We ran BEEF-vdW on Pt5Au4 [No. 139] and found that its energy of formation is 0.05 eV per atom. When MgIn2SnO6 [No. 146] (+0.5% uniaxial strain along [1-100]) is calculated with DFT (PBEsol), the energy relative to the unstrained cell is 0.185 meV/atom and the uniaxial stress, positive in tension is 0.987 GPa.